Simulation summary

HISS run on O vacancy near the interface of SiO2 on both polar faces of 4H-SiC, 3.5 Å into the amorphous SiO2 from interface 1, the Si face, (0001), of 4H-SiC against SiO2, total charge 0, reaction: Si-Si + a free H atom → Si• + H-Si, or a bridge of H (remark: one path at one site in one model; the start is hardly a minimum; the reactants have a lower arrangement; the products have a lower arrangement; not checked against measurements) finished: reaction energy (final less initial state) = -2.22 eV
harmonic transition-state theory on optB88-vdW//rev-vdW-DF2 run on NH3(ad) → NH2(ad) + H(ad) on Al/Co-terminated CoAl(110) precovered with AlCl at 6.6 × 10¹⁴ cm⁻², 0.91 nm² surface supercell (remark: the same calculation in rev-vdW-DF2 missed its lab check on clean surfaces' barriers) finished: log10 of the forward rate constant in s⁻¹ (200 °C) = 2.3, log10 of the forward rate constant in s⁻¹ (300 °C) = 4.0, log10 of the forward rate constant in s⁻¹ (400 °C) = 5.2, log10 of the backward rate constant in s⁻¹ (300 °C, per site at unit coverages) = 1.6
DD-r2SCAN run on zirconium silicate (space group I41/amd), Y_{Zr}–Y_{Zr} center, charge-state-specific ground-state geometry (remark: the spin is unsure; not checked against measurements) finished: relaxation volume (charge 0) = 17.9 Å³
r2SCAN+rVV10 run on aluminum antimonide (space group F-43m), point defect Sc_{Al} finished: Bader charge of the Sc atom (defect charge 0) = 1.59 e